Calculated properties

| compound | space group | theory | density [g/cm³] | decomposition energy ΔEd (compound minus competing phases) [meV/atom] | cohesive energy Ec [eV per atom] | expt. |
|---|---|---|---|---|---|---|
| ZnCoSeS | I212121, No. 24 | DFT (r2SCAN) | 4.80 | 37 | 3.56 | - |
| ZrO2 | P63/mmc, No. 194 | DFT-PBE | 2.46 | 156 | 7.41 | ZrO2 (baddeleyite, P21/c): density 5.89 g/cm³; ZrO2 (monoclinic, P21/c): cohesive energy 7.63 eV per atom (atomization enthalpy at 298 K, thermochemical cycle) |